We ran PBEsol on HSE06 geometries on a technetium atom occupying a silicon lattice site (Tc_{Si}) in α-quartz silica (P3221) (charge -1, spin 2, about C2 symmetry, nucleus: O with 2 Si at 1.60 to 1.61 Å, 3.98 Å from the atom with the most spin, mean of 2 alike) and found that its isotropic ¹⁷O hyperfine coupling a is -1.05 MHz, its axial ¹⁷O hyperfine coupling b (A∥ = a + 2b) is -0.25 MHz, its quadrupole coupling eQVzz/h of ¹⁷O is -5.02 MHz and its net spin on the atom (in its Voronoi cell) is 0.004 electrons. We ran rev-vdW-DF2 on the reaction Co(CH2CHCH2)(CO)3(g) + 2 SiCl4(g) + 3 H2(g) → CoSi2(s) + 3/2 C2H2(g) + 3 CO(g) + 8 HCl(g) (remark: this method missed its lab check, putting depositions too far uphill) and found that its electronic reaction energy is 10.48 eV, its reaction free energy with each gas at 1 bar (200 °C) is 5.38 eV, its reaction free energy with each gas at 1 bar (300 °C) is 4.41 eV and its reaction free energy with each gas at 1 bar (400 °C) is 3.45 eV. When a Cl atom (in Cl4Ta; bonded to Ta; accepting an H bond from O) of the adsorbed product of the step O-H* + TaCl5 → O-TaCl4* + HCl on hydroxylated m-ZrO2(-111) at a bridging OH coverage of 4.5 nm⁻² (coverage 0.75 per nm²) is calculated with r2SCAN ΔSCF on r2SCAN+rVV10 geometries (remark: not checked against measurements; the product may have lower forms), the core-level Cl 2p3/2 binding-energy shift (relative to Cl bonded to Ta in gaseous TaCl5, a mean over 5 such atoms) is -2.41 eV, the initial-state part of the Cl 2p3/2 shift (relative to Cl bonded to Ta in gaseous TaCl5, a mean over 5 such atoms) is -1.38 eV and the final-state (screening) part of the Cl 2p3/2 shift (relative to Cl bonded to Ta in gaseous TaCl5, a mean over 5 such atoms) is -1.03 eV. When a Ga atom (neighbours O at 1.87, 1.90, 1.93, 2.01 and 2.01 Å; nearest metal Ga at 2.80 Å; 2.31 Å from the defect) at interstitial H (charge +1; as a hydroxyl; nearest metals Ga at 2.3 Å, In at 2.7 Å, Ga at 3.1 Å, In at 3.3 Å and Ga at 3.3 Å) in amorphous In-Ga oxide (In:Ga = 1:2) is calculated with r2SCAN ΔSCF (remark: not checked against measurements; a learned potential made the glass; without the cell's charged background, about 0.2 eV higher per unit of positive charge), the core-level Ga 2p binding-energy shift (relative to its element's mean in the defect-free film) is 0.22 eV.